Simulation summary

With r²SCAN, we obtain for lanthanum hexaboride (Pm-3m) a density of states N(E) averaged over approximately EF ± 0.4 eV of 0.127 states/eV per atom.
Calculations on ordered InSb0.25As0.75 (I-42m) with GGA-PBEsol yield a density of states N(E) averaged over approximately EF ± 0.4 eV of 0.407 states/eV per atom.
With GGA-PBEsol, we obtain for B-site P in YRu3B2 (P6/mmm) (with 8.33% phosphorus) a density of states N(E) averaged over approximately EF ± 0.4 eV of 0.607 states/eV per atom.
With optB88-vdW, we obtain for Al-site Ge (next to 1 Co) in CoAg3Al6 (P3m1) (site fraction 1/18) a density of states N(E) averaged over approximately EF ± 0.4 eV of 0.284 states/eV per atom.